We ran PBEsol ΔSCF on r²SCAN+rVV10 geometries on a Si atom (bonded to 2 F, and to 3 Mo of the surface) of intact adsorbed SiF2 on bare Mo(110) (coverage 0.89 per nm²) (remark: not checked against measurements) and found that its work-function-corrected Si 2p3/2 binding energy shift vs. Si with 2 bonded F neighbours in SiF$_{2}$ vapour (Φ of the adsorbate-free surface added) is -4.93 eV.